DFT results

Task: estimate the DFT-LDA result for GeV2C2Sn (P3m1).
Answer: density of electronic states g(E) within roughly 0.2 eV on either side of the Fermi level 0.904 states/eV per atom

Task: estimate the GGA-PBEsol result for Pd6ZnBBi (#174).
Answer: density of electronic states g(E) within roughly 0.2 eV on either side of the Fermi level 0.446 states/eV per atom

Q: What does GGA-PBE give for MnFeTe2 (#164) (-0.5% [0001] uniaxial strain) (remark: doubtful)?
A: The density of electronic states g(E) within roughly 0.2 eV on either side of the Fermi level is 0.470 states/eV per atom and the spin polarization near the Fermi level is 39.71 %.

Task: estimate the r2SCAN+rVV10 result for MoRu2Al (#225) (at a pressure of 6 GPa).
Answer: density of electronic states g(E) within roughly 0.2 eV on either side of the Fermi level 0.856 states/eV per atom and avg. Fermi velocity vF 2.627 10⁵ m/s

Q: What does DFT-LDA give for GeSiCSn (P3m1) (at 2 GPa)?
A: The density of electronic states g(E) within roughly 0.2 eV on either side of the Fermi level is 0.180 states/eV per atom.

Q: What does LDA (VWN) give for hexagonal silver(I) oxide (+4.5% (0001) biaxial strain)?
A: The density of electronic states g(E) within roughly 0.2 eV on either side of the Fermi level is 0.553 states/eV per atom and the avg. Fermi velocity vF is 4.059 10⁵ m/s.

Q: What does GGA-PBE give for ditantalum nitride (#164)?
A: The density of electronic states g(E) within roughly 0.2 eV on either side of the Fermi level is 0.376 states/eV per atom and the avg. Fermi velocity vF is 6.543 10⁵ m/s.

Q: What does GGA-PBEsol give for Nb4Se3 (#166) (fixed Bi4Se3 cell)?
A: The density of electronic states g(E) within roughly 0.2 eV on either side of the Fermi level is 0.509 states/eV per atom.

Q: What does GGA-PBE give for SnTaGe2 (#156)?
A: The density of electronic states g(E) within roughly 0.2 eV on either side of the Fermi level is 0.652 states/eV per atom and the avg. Fermi velocity vF is 3.127 10⁵ m/s.

Task: estimate the LAK result for TiTaC2 (#166) (+3% (0001) biaxial strain).
Answer: density of electronic states g(E) within roughly 0.2 eV on either side of the Fermi level 0.277 states/eV per atom and avg. Fermi velocity vF 7.100 10⁵ m/s

Q: What does DFT-LDA give for LaLuFe2O6 (#155)?
A: The density of electronic states g(E) within roughly 0.2 eV on either side of the Fermi level is 0.651 states/eV per atom, the spin polarization near the Fermi level is -57.40 % and the largest local spin magnetic moment μ_spin is 2.219 μB.

Task: estimate the GGA-PBE result for CoCuIn (P3m1).
Answer: density of electronic states g(E) within roughly 0.2 eV on either side of the Fermi level 0.823 states/eV per atom

Q: What does GGA-PBE give for Pd2Au3Cu2Si3 (#10) (+0.8% [010] uniaxial strain) (remark: doubtful: the k-mesh, or the interpolation on it, may be too coarse)?
A: The density of electronic states g(E) within roughly 0.2 eV on either side of the Fermi level is 0.312 states/eV per atom.

Q: What does GGA-PBE give for Fe3Pt2Co3 (#115) (-1% (001) biaxial strain)?
A: The density of electronic states g(E) within roughly 0.2 eV on either side of the Fermi level is 0.956 states/eV per atom, the spin polarization near the Fermi level is -58.32 %, the largest local spin magnetic moment μ_spin is 2.773 μB, the E_strain is 1.901 meV atom⁻¹ and the average in-plane stress (tensile positive) is -2.352 GPa.

Task: estimate the RPBE result for AgPdCuBi (#156).
Answer: density of electronic states g(E) within roughly 0.2 eV on either side of the Fermi level 0.375 states/eV per atom and avg. Fermi velocity vF 7.595 10⁵ m/s

Task: estimate the GGA-PBEsol result for CoNi3Si4 (#6).
Answer: density of electronic states g(E) within roughly 0.2 eV on either side of the Fermi level 0.292 states/eV per atom

Task: estimate the PBE+D3(BJ) result for Pt2SSe2Te (Pm) (-3.6% biaxial strain in the (100) plane, other dimensions held).
Answer: density of electronic states g(E) within roughly 0.2 eV on either side of the Fermi level 0.289 states/eV per atom, E_strain 44.21 meV atom⁻¹ and average in-plane stress (tensile positive) -10.24 GPa

Q: What does PW91 give for ZrHfNbN3 (Imm2)?
A: The density of electronic states g(E) within roughly 0.2 eV on either side of the Fermi level is 0.325 states/eV per atom.

Q: What does GGA-PBEsol give for EuZnSn (#71) (fixed EuZnGe cell)?
A: The density of electronic states g(E) within roughly 0.2 eV on either side of the Fermi level is 1.685 states/eV per atom, the spin polarization near the Fermi level is 83.23 % and the largest local spin magnetic moment μ_spin is 6.507 μB.

Q: What does GGA-PBEsol give for Mg2Ag3In3 (#187) (-2.4% (0001) biaxial strain)?
A: The density of electronic states g(E) within roughly 0.2 eV on either side of the Fermi level is 0.288 states/eV per atom.

Q: What does GGA-PBE give for CoNi3Al4 (#123) (+1.5% (001) biaxial strain)?
A: The density of electronic states g(E) within roughly 0.2 eV on either side of the Fermi level is 0.624 states/eV per atom.

Q: What does PBE+D3(BJ) give for Ga5PSb4 (R3m) (remark: doubtful)?
A: The density of electronic states g(E) within roughly 0.2 eV on either side of the Fermi level is 0.040 states/eV per atom.

Task: estimate the rev-vdW-DF2 result for Zn4ZrP2As2 (#123).
Answer: density of electronic states g(E) within roughly 0.2 eV on either side of the Fermi level 0.180 states/eV per atom

Task: estimate the DFT-LDA result for Cd3PSb (Cmme).
Answer: density of electronic states g(E) within roughly 0.2 eV on either side of the Fermi level 0.292 states/eV per atom